Computed values

At the r2SCAN+rVV10 level, the band of the symmetric N-H stretch of weakly hydrogen-bonded NH2 bonded to Si (one mode per cell) at the reacting site after the step N-MoCl4* + NH3 → N-MoCl3(NH2)* + HCl (earlier: MoCl5 binds at N-H and loses Cl as HCl; one surface proton had also moved) on β-Si3N4(0001) with 6.0 NH2 and 6.0 NH per nm² (1.5 nm² cell) (remark: such values missed their lab check in r2SCAN+rVV10; the product may have lower forms) shows a wave number (harmonic) of 3482 1/cm and a harmonic frequency with H replaced by D of 2519 1/cm. According to RPBE at r2SCAN's lattice, Mg on Si's site next to interstitial H in 4H-SiC (P63mc) (4H polytype, charge -1, Cs symmetry, local vibrational mode: the 2nd highest of 3, a bend or wag of H across its bond to C) has a wave number within the harmonic approximation of 1329 1/cm. At the HSE06 at r2SCAN's lattice level, C on Si's site next to F on O's site in alpha-quartz SiO2 (P3221) (charge 0, C1 symmetry, local vibrational mode: the 3rd highest of 4, in a phonon gap) (remark: its lab check passed, but had no case like this; may lie within the host's longitudinal optical band) shows a wave number within the harmonic approximation of 922 1/cm. According to r2SCAN+rVV10, the band of the O-H stretch of OH bonded to Ge (one mode per cell) at the reacting site after the step H2O(g) → OH* + H* (at the two atoms of one dimer (bare Ge and bare Ge)) on otherwise H-covered Si(001)-2×1 (2.4 nm² cell) (remark: the product may have lower forms) has a wave number (harmonic) of 3780 1/cm, a Morse-estimated fundamental ν_01 of 3593 1/cm and a harmonic frequency with H replaced by D of 2752 1/cm. At the r2SCAN+rVV10 level, the band of the skeletal bend at W bonded to five F and two O (mixed with the Hf-F stretch of F bonded to Hf and W; skeletal bend at Hf bonded to F and six O; the 2nd highest in wavenumber of 3 such; 3 modes per cell) at the reacting site after the step O-H* + WF6 → O-WF5* + HF on HfO2(-111) (monoclinic, hydroxylated, terminal OH 2.3/nm², bridging OH 2.3/nm²) (cell covering 1.3 square nanometres) (remark: such values missed their lab check in r2SCAN+rVV10; the product may have lower forms; less sure, as it couples to atoms that were held) shows an intensity-weighted harmonic frequency ΣI_iω_i/ΣI_i of 424 1/cm and a harmonic frequency with H replaced by D of 420 1/cm. At the r2SCAN level, O on As's site next to interstitial H in zinc-blende AlAs (F-43m) (charge 0, Cs symmetry, local vibrational mode: the 10th highest of 10 found about its light atoms, in a phonon gap) (remark: its lab check passed, but had no case like this; further local modes may be missing) shows a wave number within the harmonic approximation of 234 1/cm and a harmonic vibrational frequency with ¹⁸O substituted for ¹⁶O at the defect O atom of 233 1/cm. According to r2SCAN+rVV10, the band of the bend of NH bonded to three Al (the lower in wavenumber of 2 such; one mode per cell) at the reacting site after the step N-H* + MoO2Cl2 → N-MoO2Cl* + HCl on AlN(10-10) with 1 ML NH2 atop surface Al and 1 ML H atop surface N (one per site) (cell covering 0.9 square nanometres) (remark: the product may have lower forms) has a wave number (harmonic) of 974 1/cm. According to r2SCAN+rVV10, the band of the Hf-O stretch of O bonded to Ge and Hf (mixed with the Ge-O stretch of O bonded to Ge and Hf; one mode per cell) at the reacting site after the step O-H* + HfCl4 → O-HfCl3* + HCl on Ge(100)-(2×1) with 0.5 ML OH and 0.5 ML H (one of each on every dimer, OH all on one side of the row) (cell covering 1.3 square nanometres) (remark: the product may have lower forms) has a wave number (harmonic) of 789 1/cm and a harmonic frequency with H replaced by D of 803 1/cm.